DFT results

Calculations on a surface Ti atom (bonded to 2 H and 9 Ti, and to C and N of the adsorbate; 0.3 Å above the adsorbate-free surface's top heavy atom; one of 2 alike) beside reacted SiMe3(NHSiMe3) (split into C6H12NSi2 (on Ti) and 7 × H (on Ti)) on bare Ti(0001) surface (0.84 nm⁻² coverage) with r2SCAN+rVV10 (remark: other products may be lower) yield a smallest bonded Ti–H distance of 1.95 Å, a longest Ti–H bond length of 1.97 Å, a shortest Ti–Ti bond length of 2.83 Å, a longest Ti-Ti bond distance of 3.11 Å, a Ti(surface)-C(adsorbate) bond distance of 2.15 Å and a Ti(surface)-N(adsorbate) bond distance of 2.25 Å.